Calculations on AgGa2S3I (space group Cm) with DFT (PBEsol) yield a harmonic mean of the directional hole effective masses of 0.933 mₑ, a Hill-averaged shear modulus GH of 18.79 GPa, a modulus of elasticity (Hill average) of 48.78 GPa, a VRH Poisson's ratio of 0.298 and a polycrystalline longitudinal sound velocity of 3.735 km s⁻¹.
With LAK, we obtain for MgZnCd2Te2Se2 (space group Cm, No. 8) a harmonic mean of the directional hole effective masses of 0.333 mₑ.
Calculations on Cs2InGaSe4 (space group C2) with DFT (r2SCAN) yield a harmonic mean of the directional hole effective masses of 1.475 mₑ, a max. Γ phonon freq. (computed cell) of 263.6 cm^-1 and a formation energy referenced to the C2/c phases of CsGaSe2 and CsInSe2 of 4.782 meV atom⁻¹.
Calculations on MgCd3S2Se2 (space group Fmm2) with DFT-LDA yield a harmonic mean of the directional hole effective masses of 0.279 mₑ.
Calculations on AgCd2GaSe4 (space group I-42m) with DFT (PBEsol) yield a harmonic mean of the directional hole effective masses of 0.121 mₑ, a Hill-averaged shear modulus GH of 16.86 GPa, a modulus of elasticity (Hill average) of 45.98 GPa, a stiffness matrix element C11 of 70.70 GPa and a stiffness matrix element C12 of 49.83 GPa.
Calculations on Cd5Be3Se4Te4 (space group R3m) with DFT (r2SCAN) yield a harmonic mean of the directional hole effective masses of 0.374 mₑ.
With DFT-LDA, we obtain for HgSb2F8 (space group C2/m, No. 12) a harmonic mean of the directional hole effective masses of 1.762 mₑ.
With BEEF-vdW, we obtain for Pb2CdSnTe4 (space group R-3m, No. 166) a harmonic mean of the directional hole effective masses of 0.324 mₑ.
Calculations on NaRbBi2O4 (space group C2) with DFT (PBEsol) yield a harmonic mean of the directional hole effective masses of 1.498 mₑ.
Calculations on CuC4N3 (space group Ima2, No. 46) with rVV10 (remark: doubtful) yield a harmonic mean of the directional hole effective masses of 1.489 mₑ.
Calculations on BaPtWO6 (space group P312, No. 149) with DFT (r2SCAN) yield a harmonic mean of the directional hole effective masses of 1.406 mₑ.
Calculations on ScBiO4 (space group Cmmm, No. 65) with HLE17 yield a harmonic mean of the directional hole effective masses of 2.071 mₑ.
With TASK, we obtain for B5N3PAs (space group Imm2, No. 44) (remark: doubtful) a harmonic mean of the directional hole effective masses of 0.268 mₑ.
Calculations on AgTl2TaO4 (space group Cm, No. 8) with DFT (PBEsol) yield a harmonic mean of the directional hole effective masses of 1.280 mₑ.
With DFT (PBEsol), we obtain for Na2SiSeO6 (space group R3, No. 146) (remark: doubtful) a harmonic mean of the directional hole effective masses of 7.346 mₑ.
Calculations on MgZn3W4O16 (space group P2, No. 3) with r2SCAN+D3(BJ)-ATM (remark: doubtful) yield a harmonic mean of the directional hole effective masses of 2.668 mₑ.
With DFT (r2SCAN), we obtain for GaAsO3 (space group R3m, No. 160) a harmonic mean of the directional hole effective masses of 1.617 mₑ.
Calculations on Sn3N4 (space group Pnma) with DFT (r2SCAN) (remark: doubtful) yield a harmonic mean of the directional hole effective masses of 1.082 mₑ.
With r2SCAN+rVV10+SOC, we obtain for CsSr2F5 (space group I4/mmm, No. 139) (remark: doubtful) a harmonic mean of the directional hole effective masses of 3.356 mₑ.
Calculations on Sn2OFBr (space group Cmme, No. 67) with r2SCAN+D3(BJ)-ATM yield a harmonic mean of the directional hole effective masses of 1.419 mₑ.
With vdW-DF3-opt2, we obtain for La2YScO6 (space group P-6m2) a harmonic mean of the directional hole effective masses of 1.579 mₑ, a Hill-averaged shear modulus GH of 35.35 GPa, a modulus of elasticity (Hill average) of 95.53 GPa, a stiffness matrix element C11 of 140.3 GPa, a stiffness matrix element C12 of 93.91 GPa and a stiffness matrix element C13 of 49.00 GPa.
With MGGAC, we obtain for In4P2AsSb (space group P-4m2, No. 115) a harmonic mean of the directional hole effective masses of 0.190 mₑ.
Calculations on B3NP2 (space group Imm2) with DFT (PBEsol) yield a harmonic mean of the directional hole effective masses of 0.283 mₑ, a Hill-averaged shear modulus GH of 189.8 GPa, a modulus of elasticity (Hill average) of 436.3 GPa, a VRH Poisson's ratio of 0.149 and an estimated Vickers hardness (empirical correlation) of 28.66 GPa.
With DFT-LDA, we obtain for Sc2InAlN4 (space group Pm) (remark: doubtful) a harmonic mean of the directional hole effective masses of 1.093 mₑ.